With DD-RSH-CAM, we obtain for an In dopant on a Ti site in rutile titanium dioxide a nearest-neighbour In–O distance, charge state +1 of 2.00 Å, an off-center distance of the In dopant, charge state +1 of 0.32 Å, a nearest-neighbour In–O distance, charge state 0 of 2.09 Å, an off-center distance of the In dopant, charge state 0 of 0.09 Å, a nearest-neighbour In–O distance, charge state -1 of 2.11 Å and an off-center distance of the In dopant, charge state -1 of 0.01 Å.
Calculations on an In dopant on a Ga site in beta-gallium oxide (C2/m) (on the 4i site with 6 O neighbours at a mean 2.00 Å) with DD-RSH-CAM (remark: this charge state isn't settled) yield a nearest-neighbour In–O distance, charge state +2 of 2.02 Å, an off-center distance of the In dopant, charge state +2 of 0.30 Å, a nearest-neighbour In–O distance, charge state +1 of 2.07 Å, an off-center distance of the In dopant, charge state +1 of 0.06 Å, a nearest-neighbour In–O distance, charge state 0 of 2.07 Å and an off-center distance of the In dopant, charge state 0 of 0.03 Å.